DFT results

With rev-vdW-DF2//r²SCAN+rVV10, we obtain for the etch step (*O)SiCl3 + HCl(g) → *OH + SiCl4(g) (HCl breaking the last Si-O back bond; once the site has reacted with 1 HCl) on (0001)-oriented α-quartz (SiO2) with 9.7 × 10¹⁴ geminal surface hydroxyls per cm² (1.44 nm² surface cell) (remark: not checked against measurements) an E_ads = E(surface + reactant) − E(surface) − E(reactant) of -0.33 eV, a ΔE_rxn with reactants and products at infinite separation of -0.08 eV, a reaction energy from separated reactants to adsorbed products of -0.56 eV and a desorption energy of the gas-phase product of 0.49 eV.